DFT results

With r2SCAN, we obtain for In$_4$ZnIr$_2$ (space group No. 166) a first-neighbor distance r(Ir–Zn) of 2.46 angstrom and a first-neighbor distance r(Ir–In) of 2.70 angstrom.

Calculations on Mg$_2$TlCs$_3$I$_8$ (space group No. 164) with r2SCAN+rVV10 yield a first-neighbor distance r(Mg–I) of 2.65 angstrom, a first-neighbor distance r(Tl–I) of 3.32 angstrom and a first-neighbor distance r(Cs–I) of 3.67 angstrom.

Calculations on cesium ditungstate (space group No. 14) with r2SCAN yield a first-neighbor distance r(W–O) of 1.77 angstrom and a first-neighbor distance r(Cs–O) of 2.90 angstrom.

With r2SCAN, we obtain for Zn$_3$CaK$_4$F$_{12}$ (space group No. 229) a first-neighbor distance r(Zn–F) of 1.96 angstrom, a first-neighbor distance r(Ca–F) of 2.18 angstrom and a first-neighbor distance r(K–F) of 2.93 angstrom.

With r2SCAN, we obtain for ZnIrSc$_2$ (space group No. 123) a first-neighbor distance r(Sc–Ir) of 2.79 angstrom and a first-neighbor distance r(Sc–Zn) of 2.88 angstrom.

Calculations on Co$_3$Hf$_2$Sc (space group No. 123) with r2SCAN yield a first-neighbor distance r(Hf–Co) of 2.68 angstrom and a first-neighbor distance r(Sc–Co) of 2.79 angstrom.

With r2SCAN, we obtain for Sn$_6$Pd$_6$Ca (space group No. 71) a first-neighbor distance r(Pd–Sn) of 2.74 angstrom, a distance between nearest tin atoms of 2.84 angstrom and a first-neighbor distance r(Ca–Sn) of 3.02 angstrom.

Calculations on Ga$_8$Ag$_2$Ir (space group No. 12) with r2SCAN yield a first-neighbor distance r(Ir–Ga) of 2.48 angstrom, a distance between nearest gallium atoms of 2.53 angstrom and a first-neighbor distance r(Ag–Ga) of 2.62 angstrom.

With r2SCAN, we obtain for PdLa$_3$O$_6$ (space group No. 148) a first-neighbor distance r(Pd–O) of 2.08 angstrom and a first-neighbor distance r(La–O) of 2.40 angstrom.

Calculations on BiCa$_4$SbS (space group No. 63) with r2SCAN+rVV10 yield a first-neighbor distance r(Ca–S) of 2.57 angstrom, a first-neighbor distance r(Ca–Sb) of 3.11 angstrom and a first-neighbor distance r(Ca–Bi) of 3.13 angstrom.

With r2SCAN, we obtain for TlIF$_6$ (space group No. 166) a first-neighbor distance r(I–F) of 2.00 angstrom and a first-neighbor distance r(Tl–F) of 2.95 angstrom.

With r2SCAN+rVV10, we obtain for C14H18Br4GeN2 (space group C2/m) a first-neighbor distance r(H–C) of 1.08 angstrom, a first-neighbor distance r(N–C) of 1.34 angstrom, a distance between nearest carbon atoms of 1.39 angstrom, a first-neighbor distance r(N–Ge) of 2.11 angstrom and a first-neighbor distance r(Ge–Br) of 2.45 angstrom.

Calculations on ordered BaHf$_{0.5}$Zr$_{0.5}$Se$_3$ (space group No. 225) with r2SCAN+rVV10 yield a first-neighbor distance r(Hf–Se) of 2.60 angstrom, a first-neighbor distance r(Zr–Se) of 2.62 angstrom and a first-neighbor distance r(Ba–Se) of 3.69 angstrom.

Calculations on Bi$_3$RhCa (space group No. 38) with r2SCAN+rVV10 yield a first-neighbor distance r(Rh–Bi) of 2.77 angstrom and a first-neighbor distance r(Ca–Rh) of 3.20 angstrom.

With r2SCAN+rVV10, we obtain for RbNbS3 (space group Cmc21) a first-neighbor distance r(Nb–S) of 2.21 angstrom and a first-neighbor distance r(Rb–S) of 3.46 angstrom.

With r2SCAN+rVV10, we obtain for ZnNaRb$_2$As$_2$ (space group No. 72) a first-neighbor distance r(Zn–As) of 2.56 angstrom, a first-neighbor distance r(Na–As) of 2.93 angstrom and a first-neighbor distance r(Rb–As) of 3.42 angstrom.

With r2SCAN+rVV10, we obtain for AgHgNpCl6 (space group P312) a first-neighbor distance r(Hg–Cl) of 2.68 angstrom, a first-neighbor distance r(Ag–Cl) of 2.72 angstrom and a first-neighbor distance r(Np–Cl) of 2.74 angstrom.

With r2SCAN+rVV10, we obtain for La$_3$CaSe$_4$ (space group No. 221) a first-neighbor distance r(Ca–Se) of 3.02 angstrom and a first-neighbor distance r(La–Se) of 3.02 angstrom.

With r2SCAN, we obtain for Co$_7$Sc$_4$Si$_6$ (space group No. 229) a first-neighbor distance r(Co–Si) of 2.34 angstrom and a first-neighbor distance r(Sc–Co) of 2.71 angstrom.

Calculations on AgB$_2$F$_8$ (space group No. 12) with r2SCAN+rVV10 yield a first-neighbor distance r(B–F) of 1.35 angstrom and a first-neighbor distance r(Ag–F) of 2.07 angstrom.

With r2SCAN, we obtain for AgMgEr (space group No. 189) a first-neighbor distance r(Mg–Ag) of 2.78 angstrom and a first-neighbor distance r(Er–Ag) of 3.08 angstrom.

Calculations on AlFeSi$_2$ (space group No. 63) with r2SCAN yield a first-neighbor distance r(Fe–Al) of 2.35 angstrom and a first-neighbor distance r(Fe–Si) of 2.35 angstrom.

Calculations on Ga$_3$ZnLa$_3$ (space group No. 12) with r2SCAN yield a distance between nearest gallium atoms of 2.61 angstrom, a first-neighbor distance r(Zn–Ga) of 2.61 angstrom and a first-neighbor distance r(La–Ga) of 3.16 angstrom.

With r2SCAN, we obtain for Au$_8$AgMn$_2$ (space group No. 12) a first-neighbor distance r(Mn–Au) of 2.79 angstrom and a first-neighbor distance r(Ag–Au) of 2.88 angstrom.